Simulation summary

With PBEsol ΔSCF on r2SCAN+rVV10 geometries, we obtain for a surface Zr atom (bonded to 6 O, and to Cl of the adsorbate; 1.5 Å below the adsorbate-free surface's top heavy atom; one of 2 alike) beside intact adsorbed TiCl4 on ZrO₂(1̄11) (monoclinic, hydroxylated, bridging OH at 4.5 nm⁻²) (θ = 0.75 nm⁻²) (remark: its lab check passed, but had no case like this; its calibration, in a metal, may not carry over; a bond of the surface opens; less sure for a transition metal in a compound) a core-level Zr 3d5/2 binding energy (from the vacuum level of the adsorbate-free surface, calibrated to one measured line) of 185.92 eV.